DFT results

According to r2SCAN with HSE06 band edges, Si_Ga in orthorhombic GaMgF₅ (C222₁) (remark: further charges may be stable) has an unpaired-spin count for q = +1 of 0.00 and an unpaired-spin count for q = 0 of 1.
According to r2SCAN with HSE06 band edges, Mo on Nb's site in R-Nb2O5 (C2/m) (remark: further charges may be stable) has an unpaired-spin count for q = +1 of 0.00 and an unpaired-spin count for q = 0 of 1.